- La₂Cu₃MnGe₄ (lanthanum copper manganese germanide) (P4̄m2, no. 115), neutral antisite manganese on the germanium sublattice (Mn_Ge) (site 1 of 3), supercell size: 30 atoms, reference: pure elements: PET-OMat-S (machine-learned potential) defect formation energy 1.24 eV
- Sn2SbSe4 (Fdd2), (100) surface, 10.4 Å film: DFT (PBEsol) surface energy 0.34 J/m²
- Fe, (0001) surface slab, ca. 8 Å thick: DFT (r2SCAN) (remark: doubtful) work function 5.22 eV
- YbFe₂Ge₂ (ytterbium iron germanide) (I4/mmm, no. 139), (100) surface, slab thickness = 7.7 Å: DFT (PBEsol) largest spin moment on one atom 1.893 μB
- spinel CdIn₂O₄ (Fd3̄m, no. 227), cobalt on the indium site (Co_In), with 12.5% cobalt: hybrid DFT (HSE06) computed widest gap near the Fermi level 2.499 eV, computed gap between filled and empty levels 2.499 eV
- Ba-Ga-Al compound BaGa₂Al₄ (Cmmm, no. 65), (110) surface, slab thickness = 8.6 Å: DFT (PBEsol) work function 3.95 eV
- Sr₂RuH₆ (strontium ruthenium hydride) (Fm3̄m, no. 225), (110) surface, slab thickness = 5.3 Å: DFT (LDA) surface energy 0.86 J/m²
- ZrTi2Ni9 (R-3m), (0001) surface, 18.7 Å film: DFT (PBEsol) work function 5.02 eV
- Ta-W compound Ta₅W₃ (R32, no. 155): EAM (force field) shear modulus (Hill average) 89.25 GPa, Young's modulus (Hill average) 236.5 GPa, highest zone-centre vibration of the computed cell 246.1 cm⁻¹, energy of mixing from W and Ta in the Pm-3n structure -10.27 meV/atom, Poisson's ratio (Hill average) 0.325, longitudinal speed of sound in a polycrystal 4.456 km/s
- Ru-Cu compound RuCu₅ (C2/m, no. 12), neutral copper vacancy (V_Cu) (next to 12 Cu), 30 atoms per supercell: DFT (PBEsol) density of states within about 0.4 eV of the Fermi level 0.551 states/eV per atom
- LiCo₂IO₆ (R3, no. 146): sX-LDA computed band gap 2.74 eV
- La2ScTiO6 (P21/c): DFT (PBEsol) bulk modulus 174 GPa